Simulation summary

Formula & Space group & System & Method & Remark & Result \\
\hline
Sr$_5$N$_2$Se$_2$ & C2/m & (100) facet, 11.5 Å film & r2SCAN+D4 & - & electron affinity (EA) 2.14 eV \\
Ir$_3$InB (iridium indium boride) & R$\bar{3}$m & mercury-for-indium substitution (HgIn), 1 in 7 & DFT-r2SCAN & - & a-axis lattice constant 5.857 Å; c 7.174 Å; ⟨d$_{NN}$⟩ (dopant site, 12-fold coordination) 2.981 Å; relative variation of the volume per atom 0.137 % \\
CaBi$_2$ZrO$_6$ (calcium bismuth zirconium oxide) & R3 & cadmium-for-bismuth substitution (CdBi) (site 2 of 2), 1 in 8 & DFT (LDA) & - & total spin magnetic moment of the cell 0.972 μ_B; maximum spin magnetic moment on a single atom 0.063 μ_B \\
Y-Ni-Pb compound Y$_5$NiPb$_3$ & P6$_3$/mcm & neutral vacant nickel site (VNi), 36-atom cell, from the pure elements & DFT-r2SCAN & - & formation energy 0.09 eV \\
Hf-Ta-Mo compound HfTa$_5$Mo$_6$ & Immm & neutral hafnium on the tantalum site (HfTa) (site 1 of 3), 24-atom cell & DFT-PBEsol & - & DOS within ~0.4 eV of E$_F$ 0.954 states/eV per atom \\
BiSbSe$_3$ & Pmn2$_1$ & neutral interstitial oxygen atom (O$_{\mathrm{i}}$), 40-atom cell & HISS+SOC & - & theoretical largest gap near E$_F$ 1.152 eV; theoretical energy of the lowest unoccupied state relative to the highest occupied state 1.152 eV \\
Ti-Ru-Pt-Al compound Ti$_2$Ru$_4$PtAl$_3$ & R3m & (11$\bar{2}$0) facet, 4.3 Å film & DFT-r2SCAN & - & E$_{vac}$ − E$_F$ 4.69 eV \\
SnGe$_4$ (tin germanide) & I4$_1$/a & (101) facet, 9.9 Å film, hydrogen-capped & DFT-r2SCAN & - & ionization potential (IP) 4.71 eV \\
HfCoNiGa & F-43m & (110) surface, 6.3 Å film & DFT-r2SCAN & - & mean NN distance 2.534 Å; extent of the slab's atomic coordinates along the surface normal 4.356 Å; shortest interatomic distance 2.480 Å \\
Ba$_2$Sr$_2$HfTiS$_8$ & Amm2 & - & MACE-MPA-0 (machine-learned potential) & - & V/N 25.8 Å³ per atom \\
Mg-Pd-Au-Zn compound Mg$_3$Pd$_2$Au$_4$Zn$_3$ & Imm2 & - & SevenNet-0 (machine-learned potential) & doubtful: it relaxed to a cell whose proportions differ from the given one's by over 8% & bulk elastic modulus 101 GPa \\
Pd4Te & P-421c & (001) surface, 11.5 Å film & DFT-r2SCAN & - & E$_{vac}$ − E$_F$ 4.71 eV \\
Sc-Rh-Ga-Al compound ScRhGaAl$_4$ & P4/mmm & neutral gallium self-interstitial (Ga$_{\mathrm{i}}$), 28-atom cell & DFT-r2SCAN & - & maximum host-atom displacement 2.168 Å \\
Mg-Pt-Ga compound MgPt$_2$Ga & P6$_3$/mmc & neutral vacant magnesium site (VMg), 32-atom cell & DFT-HSE06 & - & DOS within ~0.4 eV of E$_F$ 0.326 states/eV per atom \\
Y$_2$Ni$_2$Se (yttrium nickel selenide) & R$\bar{3}$m & (10$\bar{1}$1) facet, 13.4 Å film & DFT-HSE06 & - & theoretical band gap E$_g$ 0.00 eV \\
BiF$_3$ (bismuth fluoride) & Cmcm & (001) facet, 10.9 Å film & HISS+SOC & - & theoretical lowest direct bandgap 6.140 eV \\
Mg-La-In compound Mg$_2$La$_8$In & C2/m & (001) facet, 15.2 Å film & DFT-r2SCAN & - & E$_{vac}$ − E$_F$ 2.98 eV \\
Cr$_2$TiO$_4$ (chromium titanium oxide) & Fddd & neutral vacant chromium site (VCr), 28-atom cell & DFT-r2SCAN & - & theoretical largest gap near E$_F$ 0.389 eV; theoretical energy of the lowest unoccupied state relative to the highest occupied state 0.389 eV \\
Ba2LaTaO6 & R-3 & Lu substituting for Ba, 1 in 8 & DFT-r2SCAN & - & a-axis lattice constant 6.127 Å; c 14.69 Å; ⟨d$_{NN}$⟩ (dopant site, 3-fold coordination) 2.308 Å; relative variation of the volume per atom -1.744 % \\
Mg-Cu-In compound Mg$_4$CuIn & C2/c & (001) facet, 9.9 Å film & WC & - & DOS within ~0.2 eV of E$_F$ 0.411 states/eV per atom \\
Zn-Ga-Al compound Zn$_2$Ga$_2$Al$_3$ & C2/m & - & DFT-r2SCAN & - & shortest interatomic distance 2.736 Å \\
AlB3P4 & R3m & neutral B-on-P antisite (site 3 of 4), 32-atom cell, from the pure elements & DFT-r2SCAN & - & formation energy 1.02 eV \\
HP2-SiS$_2$ & P2$_1$/c & nickel-for-silicon substitution (NiSi) (site 3 of 3), 1 in 12 & DFT (LDA) & - & theoretical energy of the lowest unoccupied state relative to the highest occupied state 0.511 eV \\
α-MoB2 & P6/mmm & Zn substituting for Mo, 1 in 8 & DFT (LDA) & doubtful: it includes the strain energy of another functional's geometry & energy of substitution 1.96 eV \\